Relaxed structures from a DFT study of these cases:
- a 2-atom Pd cluster on α-cristobalite SiO2(101) with 2.4 OSiMe3 and 2.4 OH per nm²
- a single Pd adatom on α-cristobalite SiO2(101) with 2.4 OSiMe3 and 2.4 OH per nm²
- a 3-atom Pd cluster on α-cristobalite SiO2(101) with 2.4 OSiMe3 and 2.4 OH per nm²
- a 4-atom Pd cluster on α-cristobalite SiO2(101) with 2.4 OSiMe3 and 2.4 OH per nm²
- a 5-atom Pd cluster on α-cristobalite SiO2(101) with 2.4 OSiMe3 and 2.4 OH per nm²
- a 6-atom Pd cluster on α-cristobalite SiO2(101) with 2.4 OSiMe3 and 2.4 OH per nm²

They can include metastable forms and reference structures, such as a clean host or a free molecule. Learned potentials proposed many of the starting structures, and made any amorphous part.

A slab (C12H48O64Pd6Si36, net moment 2 μB), relaxed in r2SCAN+rVV10 with the first 40 atoms held:
166
Lattice="12.8567 0 0 -2.0524 12.6918 0 0 0 30.6" pbc="T T F"
H 7.08 2.814 2
H 3.353 5.987 2
H -0.375 9.16 2
H 8.755 12.333 2
H 1.73 0.184 2.474
H 10.859 3.357 2.474
H 7.132 6.53 2.474
H 3.405 9.703 2.474
O 5.86 1.102 3.332
O 2.133 4.275 3.332
O 11.262 7.448 3.332
O 7.535 10.621 3.332
Si 6.589 2.542 3.355
Si 2.862 5.715 3.355
Si -0.866 8.888 3.355
Si 8.264 12.061 3.355
Si 2.254 0.294 3.843
O 9.266 0.518 3.774
Si 11.383 3.467 3.843
O 5.539 3.691 3.774
Si 7.656 6.64 3.843
O 1.812 6.864 3.774
Si 3.929 9.813 3.843
O 10.942 10.037 3.774
O 0 2.816 3.898
O 9.129 5.989 3.898
O 5.402 9.162 3.898
O 1.675 12.335 3.898
Si 5.232 0.017 4.345
O 2.383 1.84 4.29
Si 1.505 3.19 4.345
O 11.512 5.013 4.29
Si 10.634 6.363 4.345
O 7.785 8.186 4.29
Si 6.907 9.536 4.345
O 4.058 11.358 4.29
O 7.806 2.577 4.414
O 4.078 5.75 4.414
O 0.351 8.923 4.414
O 9.48 12.096 4.414
Si 9.102 1.721 4.835
Si 5.377 4.892 4.848
Si 1.649 8.069 4.837
O 10.41 2.669 4.868
O 6.681 5.846 4.866
O 2.958 9.015 4.866
Si 10.778 11.232 4.857
O -0.776 12.191 4.866
O 5.253 0.615 5.846
O 1.538 3.841 5.828
O 10.671 7.001 5.83
O 6.958 10.158 5.841
O 8.862 1.119 6.308
O 5.194 4.3 6.338
O 1.418 7.484 6.317
O 10.6 10.626 6.348
O 0.416 1.941 7.189
O 9.517 5.136 7.235
O 5.811 8.288 7.247
Si 4.794 0.23 7.35
Si 1.077 3.415 7.314
Si 10.206 6.599 7.321
Si 6.478 9.758 7.33
O 2.076 11.45 7.326
O 11.052 0.579 7.675
O 3.603 6.932 7.689
Si 9.562 1.19 7.754
O 7.338 3.773 7.827
Si 5.837 4.368 7.82
Si 2.112 7.545 7.769
Si -1.633 10.704 7.844
O 3.717 1.314 7.864
O -0.039 4.43 7.897
O 9.132 7.669 7.87
O -0.141 10.095 7.889
O 5.38 10.815 7.864
Si 12.533 0.926 8.203
O 6.074 0.297 8.334
O 9.699 2.713 8.282
O 2.326 3.462 8.328
Si 8.856 4.093 8.283
O 11.474 6.619 8.317
Si 5.073 7.269 8.265
O -1.542 12.25 8.318
O 5.919 5.895 8.36
O 2.205 9.05 8.35
O 7.706 9.796 8.377
Si 1.367 10.444 8.385
O 8.677 0.316 8.771
O 4.918 3.493 8.81
Si -0.124 5.748 8.833
O 1.228 6.628 8.751
Si 5.279 12.108 8.832
Si 3.58 2.583 8.852
Si 8.956 8.913 8.897
O 10.287 9.846 8.851
O 12.516 1.596 9.698
O 8.981 4.652 9.797
O 5.026 7.875 9.77
H 11.985 2.38 9.878
H 4.626 8.741 9.903
O 1.448 11.108 9.851
H 8.448 5.409 10.058
H -0.227 8.393 10.341
O 3.32 2.106 10.36
O -0.302 5.344 10.382
O 8.704 8.348 10.375
H 0.66 11.151 10.446
O 5.103 11.639 10.361
H 7.452 2.048 10.711
H 10.973 7.956 10.843
H 5.762 1.607 10.962
H 6.713 6.019 10.954
C -0.845 8.021 11.167
H 6.42 9.908 11.329
Pd -1.357 10.505 11.272
H 9.684 0.183 11.365
Pd 0.727 0.425 11.361
C 6.756 1.571 11.408
H 3.985 4.985 11.378
H 2.178 6.963 11.366
H 1.021 3.769 11.497
Si -0.188 6.361 11.705
H 5.347 3.948 11.787
C 7.319 6.261 11.832
Si 7.949 8.016 11.818
Si 5.245 12.519 11.769
Si 3.218 2.689 11.909
C 4.315 4.187 12.048
H 8.091 5.503 11.975
H -0.755 8.711 12.042
C 6.514 9.157 12.112
Pd 9.305 11.827 12.122
C 1.575 6.653 12.223
H 5.576 8.601 12.157
H 6.751 2.173 12.32
C 1.458 3.148 12.28
C 7.042 12.643 12.279
H 3.758 0.371 12.44
H 0.81 2.253 12.418
H 3.198 11.47 12.648
H 10.618 5.425 12.703
H 2.055 5.792 12.683
H 6.642 6.177 12.688
H 7.393 11.709 12.774
H 1.592 7.475 12.946
H 9.223 0.781 12.979
C 3.75 1.306 13.049
C 11.652 5.553 13.033
C 4.206 11.643 13.035
H 4.307 4.587 13.065
H 10.066 7.658 13.125
H 6.652 9.673 13.064
Pd 0.129 11.931 13.056
H 1.41 3.691 13.228
C 9.151 8.238 13.216
H 9.416 9.32 13.247
H 12.049 4.56 13.255
H 4.637 10.672 13.277
H 4.754 1.403 13.461
Pd 12.768 0.433 13.921
H 3.042 1.212 13.888
Pd 10.923 10.588 13.861
H 11.648 6.129 13.961
H 4.12 12.213 13.963
H 8.666 7.979 14.162

A slab (C12H48O64Pd6Si36, net moment 2 μB), relaxed in r2SCAN+rVV10 with the first 40 atoms held:
166
Lattice="12.8567 0 0 -2.0524 12.6918 0 0 0 30.6" pbc="T T F"
H 7.08 2.814 2
H 3.353 5.987 2
H -0.375 9.16 2
H 8.755 12.333 2
H 1.73 0.184 2.474
H 10.859 3.357 2.474
H 7.132 6.53 2.474
H 3.405 9.703 2.474
O 5.86 1.102 3.332
O 2.133 4.275 3.332
O 11.262 7.448 3.332
O 7.535 10.621 3.332
Si 6.589 2.542 3.355
Si 2.862 5.715 3.355
Si -0.866 8.888 3.355
Si 8.264 12.061 3.355
Si 2.254 0.294 3.843
O 9.266 0.518 3.774
Si 11.383 3.467 3.843
O 5.539 3.691 3.774
Si 7.656 6.64 3.843
O 1.812 6.864 3.774
Si 3.929 9.813 3.843
O 10.942 10.037 3.774
O 0 2.816 3.898
O 9.129 5.989 3.898
O 5.402 9.162 3.898
O 1.675 12.335 3.898
Si 5.232 0.017 4.345
O 2.383 1.84 4.29
Si 1.505 3.19 4.345
O 11.512 5.013 4.29
Si 10.634 6.363 4.345
O 7.785 8.186 4.29
Si 6.907 9.536 4.345
O 4.058 11.358 4.29
O 7.806 2.577 4.414
O 4.078 5.75 4.414
O 0.351 8.923 4.414
O 9.48 12.096 4.414
Si 9.102 1.721 4.835
Si 5.377 4.892 4.848
Si 1.649 8.07 4.837
O 10.41 2.669 4.868
O 6.681 5.846 4.865
O 2.957 9.015 4.865
Si 10.778 11.232 4.856
O -0.776 12.191 4.866
O 5.255 0.614 5.847
O 1.537 3.842 5.828
O 10.666 7.002 5.83
O 6.961 10.157 5.841
O 8.862 1.118 6.308
O 5.195 4.298 6.337
O 1.419 7.484 6.316
O 10.601 10.625 6.347
O 0.424 1.933 7.183
O 9.526 5.131 7.234
O 5.829 8.278 7.247
Si 1.083 3.407 7.314
Si 10.213 6.594 7.323
Si 6.487 9.751 7.33
O 2.089 11.44 7.321
Si 4.802 0.222 7.35
O 11.057 0.577 7.666
O 3.613 6.934 7.675
Si 9.566 1.184 7.753
O 7.343 3.77 7.817
Si 5.841 4.36 7.818
Si 2.119 7.539 7.765
Si -1.626 10.704 7.84
O 3.722 1.3 7.872
O -0.035 4.414 7.908
O 9.142 7.659 7.89
O -0.134 10.096 7.879
O 5.386 10.804 7.865
Si 12.536 0.923 8.198
O 6.084 0.289 8.331
O 9.701 2.707 8.282
O 2.336 3.454 8.322
Si 8.86 4.088 8.28
O 11.49 6.614 8.307
Si 5.08 7.263 8.261
O -1.539 12.249 8.317
O 5.921 5.887 8.362
O 2.205 9.041 8.353
O 7.718 9.792 8.374
Si 1.373 10.439 8.381
O 1.244 6.611 8.744
O 8.685 0.306 8.769
O 4.927 3.48 8.807
Si -0.114 5.74 8.834
Si 5.287 12.099 8.832
Si 3.586 2.573 8.853
Si 8.965 8.912 8.905
O 10.298 9.844 8.851
O 12.512 1.603 9.689
O 8.979 4.646 9.794
O 5.026 7.869 9.766
O 1.452 11.106 9.846
H 11.974 2.384 9.859
H 4.628 8.736 9.896
H 8.451 5.408 10.05
H -0.192 8.391 10.282
O 3.322 2.104 10.363
O -0.297 5.353 10.387
O 8.711 8.365 10.39
H 0.66 11.163 10.435
O 5.109 11.628 10.359
H 7.443 2.029 10.722
H 11.011 7.994 10.817
H 5.751 1.593 10.967
H 6.753 6.005 11
C -0.802 8.049 11.125
Pd -1.367 10.544 11.208
H 9.663 0.227 11.426
Pd 0.698 0.455 11.385
C 6.744 1.553 11.416
H 3.988 4.978 11.371
H 2.206 6.957 11.354
H 6.39 9.883 11.354
H 1.011 3.768 11.491
Si -0.17 6.39 11.694
H 5.342 3.938 11.8
Si 7.964 8.025 11.834
Si 5.226 12.499 11.775
Si 3.209 2.687 11.911
C 7.378 6.255 11.863
H 8.168 5.511 11.981
H -0.688 8.763 11.978
C 4.31 4.183 12.05
H 5.571 8.535 12.141
C 6.492 9.12 12.124
Pd 9.284 11.827 12.108
C 1.597 6.661 12.212
H 6.737 2.153 12.329
C 1.448 3.148 12.275
C 7.013 12.616 12.315
H 3.74 0.368 12.45
H 0.794 2.258 12.423
H 3.162 11.447 12.607
H 10.617 5.519 12.714
H 2.062 5.795 12.678
H 6.726 6.156 12.736
H 7.373 11.654 12.747
H 1.623 7.486 12.931
C 11.655 5.626 13.037
C 4.164 11.612 13.014
Pd 0.108 11.922 13.048
H 9.175 0.703 13.073
C 3.733 1.306 13.056
H 4.295 4.592 13.065
H 10.137 7.85 13.09
H 6.598 9.621 13.088
H 1.401 3.695 13.222
C 9.154 8.292 13.241
H 12.03 4.628 13.275
H 4.587 10.636 13.25
H 9.262 9.395 13.356
H 4.737 1.401 13.47
Pd 10.922 10.514 13.789
H 3.023 1.215 13.892
H 4.063 12.169 13.948
Pd 12.739 0.361 13.951
H 11.67 6.22 13.953
H 8.73 7.893 14.167

A slab (C12H48O64Pd6Si36, net moment 2 μB), relaxed in r2SCAN+rVV10 with the first 40 atoms held:
166
Lattice="12.8567 0 0 -2.0524 12.6918 0 0 0 30.6" pbc="T T F"
H 7.08 2.814 2
H 3.353 5.987 2
H -0.375 9.16 2
H 8.755 12.333 2
H 1.73 0.184 2.474
H 10.859 3.357 2.474
H 7.132 6.53 2.474
H 3.405 9.703 2.474
O 5.86 1.102 3.332
O 2.133 4.275 3.332
O 11.262 7.448 3.332
O 7.535 10.621 3.332
Si 6.589 2.542 3.355
Si 2.862 5.715 3.355
Si -0.866 8.888 3.355
Si 8.264 12.061 3.355
Si 2.254 0.294 3.843
O 9.266 0.518 3.774
Si 11.383 3.467 3.843
O 5.539 3.691 3.774
Si 7.656 6.64 3.843
O 1.812 6.864 3.774
Si 3.929 9.813 3.843
O 10.942 10.037 3.774
O 0 2.816 3.898
O 9.129 5.989 3.898
O 5.402 9.162 3.898
O 1.675 12.335 3.898
Si 5.232 0.017 4.345
O 2.383 1.84 4.29
Si 1.505 3.19 4.345
O 11.512 5.013 4.29
Si 10.634 6.363 4.345
O 7.785 8.186 4.29
Si 6.907 9.536 4.345
O 4.058 11.358 4.29
O 7.806 2.577 4.414
O 4.078 5.75 4.414
O 0.351 8.923 4.414
O 9.48 12.096 4.414
Si 9.106 1.725 4.823
Si 1.657 8.071 4.835
O 10.409 2.675 4.867
Si 5.376 4.891 4.851
O 6.681 5.844 4.865
O 2.954 9.029 4.863
Si 10.776 11.235 4.856
O -0.776 12.191 4.866
O 5.255 0.633 5.838
O 1.505 3.805 5.848
O 10.662 6.994 5.839
O 6.926 10.182 5.83
O 8.881 1.098 6.281
O 5.167 4.318 6.346
O 1.514 7.46 6.315
O 10.568 10.646 6.347
O 9.322 5.239 7.222
O 5.629 8.418 7.238
Si 4.665 0.363 7.317
Si 10.068 6.67 7.305
Si 6.358 9.863 7.305
O 1.806 11.656 7.301
O 0.278 2.057 7.352
Si 0.982 3.511 7.35
Si 9.509 1.265 7.748
O 3.673 1.568 7.715
O 10.969 0.589 7.83
Si 5.766 4.455 7.844
O -0.092 4.631 7.809
Si 2.06 7.664 7.818
O 9.027 7.818 7.755
O 5.29 10.982 7.769
O 7.229 3.778 7.916
O -0.237 10.12 7.945
Si -1.712 10.762 7.857
O 3.526 7.022 8.045
O 9.653 2.814 8.17
O 2.185 9.217 8.222
Si 12.456 0.98 8.341
Si 8.753 4.152 8.279
O 5.921 6.009 8.273
Si 5.067 7.375 8.34
O -1.599 12.303 8.329
O 5.875 0.352 8.389
O 2.203 3.592 8.404
O 11.244 6.645 8.415
O 7.562 9.879 8.381
Si 1.273 10.548 8.355
O 8.501 0.497 8.731
O 1.008 6.884 8.743
Si 3.493 2.714 8.841
Si -0.251 5.873 8.829
Si 8.847 9.008 8.84
Si 5.153 12.229 8.79
O 4.785 3.693 8.87
O 10.16 9.952 8.858
O 12.434 1.664 9.812
O 8.783 4.734 9.791
O 5.23 8.051 9.83
O 1.346 11.148 9.851
H 9.635 4.876 10.213
H 6.118 8.008 10.209
O 3.287 2.06 10.282
H -0.538 8.264 10.277
O 8.533 8.419 10.303
O 5.072 11.752 10.334
H 2.422 5.438 10.368
O -0.332 5.457 10.39
H 12.048 1.17 10.539
H 1.873 10.675 10.529
H 7.99 12.563 10.533
H 6.687 1.839 10.804
H 8.455 2.027 10.804
C 2.304 5.941 11.331
H 3.068 6.756 11.305
C -0.231 8.098 11.31
Pd 4.236 9.827 11.291
H 7.781 10.991 11.293
C 7.601 1.661 11.376
C 7.64 12.063 11.441
H 0.979 3.337 11.642
Si 0.469 6.349 11.582
H 10.385 6.314 11.586
H 0.31 9.052 11.593
Si 5.823 12.467 11.71
Si 3.092 2.051 11.916
Si 8.736 8.164 11.931
H 4.735 3.92 12.02
H 8.777 5.714 12.033
H -1.11 8.147 11.951
Pd 2.038 8.365 11.979
H 10.371 10.052 11.951
H 2.626 5.272 12.131
H 0.502 12.336 12.058
H 7.533 2.392 12.231
C 9.513 6.498 12.216
H 2.275 12.667 12.171
H 0.682 1.746 12.325
C 1.365 2.599 12.347
H 8.243 12.377 12.294
H 6.442 7.276 12.352
C 3.316 0.288 12.503
H 6.474 9.039 12.561
C 4.406 3.126 12.696
C 7.048 8.113 12.713
C 9.736 9.552 12.685
H 5.282 2.521 12.957
Pd 2.453 10.726 12.971
H 9.076 10.303 13.122
H -0.717 4.833 13.158
C -0.087 5.721 13.251
H 9.835 6.414 13.257
H 1.328 3.024 13.353
H 10.38 9.179 13.485
Pd 4.976 11.251 13.467
H 3.25 0.265 13.596
H 4.048 3.592 13.617
Pd 3.965 8.78 13.643
Pd 7.577 1.069 13.653
H -0.654 6.483 13.788
H 7.164 7.985 13.795
H 0.774 5.46 13.867
C 7.598 0.034 15.415
H 5.797 11.655 15.508
H 6.652 0.206 15.936
H 8.409 0.568 15.93

A slab (C12H48O64Pd6Si36), relaxed in PBEsol with the first 40 atoms held:
166
Lattice="12.8567 0 0 -2.0524 12.6918 0 0 0 30.6" pbc="T T F"
H 7.08 2.814 2
H 3.353 5.987 2
H -0.375 9.16 2
H 8.755 12.333 2
H 1.73 0.184 2.474
H 10.859 3.357 2.474
H 7.132 6.53 2.474
H 3.405 9.703 2.474
O 5.86 1.102 3.332
O 2.133 4.275 3.332
O 11.262 7.448 3.332
O 7.535 10.621 3.332
Si 6.589 2.542 3.355
Si 2.862 5.715 3.355
Si -0.866 8.888 3.355
Si 8.264 12.061 3.355
Si 2.254 0.294 3.843
O 9.266 0.518 3.774
Si 11.383 3.467 3.843
O 5.539 3.691 3.774
Si 7.656 6.64 3.843
O 1.812 6.864 3.774
Si 3.929 9.813 3.843
O 10.942 10.037 3.774
O 0 2.816 3.898
O 9.129 5.989 3.898
O 5.402 9.162 3.898
O 1.675 12.335 3.898
Si 5.232 0.017 4.345
O 2.383 1.84 4.29
Si 1.505 3.19 4.345
O 11.512 5.013 4.29
Si 10.634 6.363 4.345
O 7.785 8.186 4.29
Si 6.907 9.536 4.345
O 4.058 11.358 4.29
O 7.806 2.577 4.414
O 4.078 5.75 4.414
O 0.351 8.923 4.414
O 9.48 12.096 4.414
Si 9.102 1.721 4.841
O 10.418 2.665 4.884
Si 5.38 4.893 4.857
O 6.688 5.848 4.881
Si 1.648 8.067 4.858
O 2.963 9.015 4.883
Si 10.781 11.233 4.869
O -0.766 12.189 4.882
O 1.58 3.805 5.848
O 10.712 7.004 5.84
O 5.249 0.59 5.868
O 6.952 10.14 5.862
O 8.813 1.125 6.315
O 5.181 4.309 6.355
O 1.395 7.522 6.364
O 10.59 10.648 6.373
O 9.561 5.078 7.127
O 0.516 1.864 7.249
Si 1.125 3.364 7.341
Si 10.225 6.548 7.322
O 5.758 8.278 7.256
Si 4.838 0.225 7.394
Si 6.481 9.724 7.36
O 2.124 11.434 7.436
O 11.073 0.594 7.543
Si 9.586 1.197 7.731
O 7.348 3.766 7.803
Si 5.853 4.384 7.833
O 3.552 6.927 7.751
Si 2.057 7.538 7.842
O 3.753 1.296 7.934
O -0.015 4.392 7.86
O 9.128 7.602 7.874
O -0.152 10.141 7.916
Si -1.673 10.705 7.888
O 5.408 10.803 7.933
Si 12.498 0.925 8.25
Si 8.872 4.116 8.242
O 9.704 2.712 8.302
Si 5.036 7.269 8.305
O 6.142 0.317 8.359
O 2.358 3.458 8.388
O 5.907 5.909 8.393
O 11.456 6.538 8.381
O 7.707 9.717 8.417
O 2.152 9.034 8.493
Si 1.339 10.447 8.46
O -1.624 12.221 8.468
O 8.764 0.304 8.799
O 4.962 3.495 8.842
O 1.185 6.602 8.832
Si 3.623 2.583 8.913
Si -0.133 5.653 8.871
Si 8.972 8.83 8.921
O 10.293 9.776 8.87
Si 5.348 12.122 8.869
O 9.001 4.923 9.634
O 12.293 1.636 9.699
H 11.643 2.362 9.752
O 4.979 7.903 9.812
H 4.346 8.633 9.932
O 1.305 11.089 9.969
O 3.434 2.109 10.442
H 8.539 4.527 10.443
O -0.285 5.083 10.382
O 8.757 8.292 10.428
O 5.181 11.719 10.435
H 0.504 11.595 10.465
H 7.286 2.198 10.657
H 5.557 1.722 10.785
H -0.262 7.924 10.897
H 10.839 7.666 11.024
H 3.194 5.143 11.074
C 6.513 1.698 11.322
H 6.384 6.595 11.251
H 0.696 3.133 11.429
H 6.016 9.492 11.43
H 9.468 0.79 11.537
C -1.063 7.525 11.546
H 4.786 4.508 11.582
Pd 2.58 11.478 11.572
Si 7.128 0.011 11.782
H 10.153 4.352 11.848
C 3.711 4.545 11.842
H 7.394 10.547 11.812
Si 3.106 2.782 11.936
Si -0.596 5.759 11.871
Si 8.066 8.188 11.934
H 1.472 1.248 11.964
Pd 7.668 3.564 12.016
C 6.886 9.612 12.092
C 1.264 2.585 12.201
C 7.002 6.639 12.165
Pd 0.051 12.321 12.211
H 6.323 2.26 12.297
H 7.187 5.422 12.259
C 8.877 0.433 12.446
Pd 12.639 1.115 12.416
Pd 10.111 2.443 12.42
H -1.055 8.135 12.461
Pd 8.946 5.709 12.591
H 1.633 6.533 12.607
C 10.978 4.594 12.652
H 3.62 5.064 12.808
H 11.515 3.605 12.946
H 7.376 12.31 12.933
C 0.863 5.863 13.022
H 6.331 6.826 13.019
H 6.536 9.699 13.134
C 4.11 11.817 13.135
H 4.008 0.838 13.174
H 8.69 1.253 13.205
H 1.035 2.9 13.238
H 9.938 9.301 13.152
H 2.981 11.386 13.197
H 1.33 4.902 13.268
C 9.299 8.42 13.335
C 3.922 1.927 13.379
H 4.689 10.945 13.479
H 4.908 2.34 13.647
H 10.575 4.985 13.63
H 9.97 7.568 13.563
H 0.502 6.319 13.961
H 4.04 12.537 13.97
H 8.704 8.607 14.245
H 3.258 2.04 14.252

A slab (C12H48O64Pd6Si36), relaxed in rev-vdW-DF2 with the first 40 atoms held:
166
Lattice="12.8567 0 0 -2.0524 12.6918 0 0 0 30.6" pbc="T T F"
H 7.08 2.814 2
H 3.353 5.987 2
H -0.375 9.16 2
H 8.755 12.333 2
H 1.73 0.184 2.474
H 10.859 3.357 2.474
H 7.132 6.53 2.474
H 3.405 9.703 2.474
O 5.86 1.102 3.332
O 2.133 4.275 3.332
O 11.262 7.448 3.332
O 7.535 10.621 3.332
Si 6.589 2.542 3.355
Si 2.862 5.715 3.355
Si -0.866 8.888 3.355
Si 8.264 12.061 3.355
Si 2.254 0.294 3.843
O 9.266 0.518 3.774
Si 11.383 3.467 3.843
O 5.539 3.691 3.774
Si 7.656 6.64 3.843
O 1.812 6.864 3.774
Si 3.929 9.813 3.843
O 10.942 10.037 3.774
O 0 2.816 3.898
O 9.129 5.989 3.898
O 5.402 9.162 3.898
O 1.675 12.335 3.898
Si 5.232 0.017 4.345
O 2.383 1.84 4.29
Si 1.505 3.19 4.345
O 11.512 5.013 4.29
Si 10.634 6.363 4.345
O 7.785 8.186 4.29
Si 6.907 9.536 4.345
O 4.058 11.358 4.29
O 7.806 2.577 4.414
O 4.078 5.75 4.414
O 0.351 8.923 4.414
O 9.48 12.096 4.414
Si 9.101 1.718 4.85
O 10.42 2.665 4.893
Si 5.379 4.89 4.865
O 6.689 5.848 4.891
Si 1.646 8.065 4.861
O 2.964 9.015 4.894
Si 10.778 11.23 4.872
O -0.764 12.187 4.893
O 1.564 3.821 5.848
O 10.719 7.011 5.84
O 5.249 0.611 5.863
O 6.948 10.149 5.865
O 8.826 1.106 6.325
O 5.183 4.29 6.36
O 1.387 7.493 6.359
O 10.562 10.625 6.368
O 9.573 5.075 7.138
O 0.496 1.864 7.232
Si 1.102 3.369 7.339
Si 10.225 6.557 7.322
O 5.785 8.261 7.268
Si 4.818 0.22 7.38
Si 6.479 9.727 7.366
O 2.121 11.415 7.388
O 11.077 0.545 7.592
O 3.574 6.891 7.715
Si 9.591 1.172 7.751
O 7.363 3.734 7.81
Si 5.862 4.35 7.84
Si 2.078 7.506 7.827
O -0.147 10.075 7.847
O 3.706 1.268 7.925
O -0.045 4.386 7.88
O 9.112 7.611 7.851
Si -1.661 10.673 7.868
O 5.383 10.79 7.939
Si 12.525 0.896 8.253
O 9.728 2.695 8.309
Si 8.89 4.1 8.251
Si 5.049 7.24 8.303
O 6.114 0.315 8.359
O 2.344 3.463 8.382
O 5.922 5.878 8.407
O 11.458 6.564 8.387
O 7.708 9.742 8.427
Si 1.339 10.409 8.4
O -1.561 12.199 8.43
O 2.185 9.014 8.463
O 8.743 0.293 8.815
O 4.96 3.448 8.835
O 1.208 6.582 8.83
Si 3.598 2.564 8.902
Si -0.137 5.664 8.882
Si 8.97 8.832 8.916
O 10.304 9.77 8.878
Si 5.319 12.115 8.878
O 9.013 4.913 9.645
O 12.368 1.596 9.716
H 11.686 2.284 9.828
O 4.954 7.876 9.811
H 4.324 8.609 9.927
O 1.26 11.06 9.91
H 0.441 11.537 10.336
O 3.39 2.096 10.436
O -0.284 5.139 10.413
O 8.757 8.26 10.412
O 5.133 11.72 10.444
H 8.548 4.532 10.453
H 5.554 1.695 10.727
H 7.272 2.195 10.683
H -0.149 8.055 10.829
H 3.084 5.19 10.906
H 10.951 7.82 10.967
C 6.479 1.692 11.307
H 4.71 4.582 11.322
H 0.636 3.065 11.388
H 6.326 6.732 11.358
H 6.014 9.54 11.353
C -0.954 7.683 11.489
H 9.457 0.741 11.576
H 7.409 10.615 11.569
Pd 2.509 11.445 11.57
C 3.66 4.632 11.661
Si 7.096 0.01 11.797
Si 3.076 2.866 11.89
Si -0.527 5.91 11.876
Si 8.077 8.283 11.931
H 1.403 1.354 12.046
H 10.223 4.536 11.955
C 6.903 9.723 11.967
Pd 7.59 3.649 12.08
C 1.238 2.6 12.18
Pd -0.071 12.273 12.198
H 6.251 2.257 12.259
C 6.961 6.773 12.257
Pd 10.096 2.55 12.432
H 7.122 5.58 12.375
H -0.938 8.318 12.385
C 8.84 0.427 12.467
Pd 12.542 1.09 12.582
H 3.645 5.197 12.603
H 1.751 6.622 12.554
C 11.044 4.806 12.739
Pd 8.927 5.796 12.657
C 0.953 6.018 13.01
H 9.896 9.568 13.033
H 6.585 9.933 13
H 7.32 12.322 12.999
H 11.535 3.831 13.055
H 6.322 7.015 13.12
H 4.097 1.033 13.219
H 8.67 1.281 13.184
H 0.985 2.95 13.196
H 2.949 11.451 13.22
C 4.075 11.836 13.171
H 1.372 5.059 13.329
C 9.325 8.66 13.292
C 3.916 2.107 13.381
H 10.05 7.872 13.544
H 4.634 10.958 13.524
H 4.855 2.61 13.658
H 10.658 5.232 13.701
H 0.614 6.555 13.912
H 4.027 12.564 13.999
H 3.226 2.189 14.237
H 8.746 8.87 14.207
